When Fe2ScO in I41/amd, no. 141 (at the lattice parameters of Fe2InO) is calculated with PBEsol+DMFT, the maximum long-time d-shell magnetic moment in the paramagnetic phase is 1.403 Bohr magnetons, the largest equal-time local magnetic moment of any d shell is 2.119 Bohr magnetons and the quasiparticle mass enhancement is 2.974.
We ran GGA-PBEsol on ordered Ga0.2Al0.8P in I-4m2, no. 119 (at the lattice parameters of GaAl4As5) and found that its elastic-constant Debye temperature T_D is 491.9 K.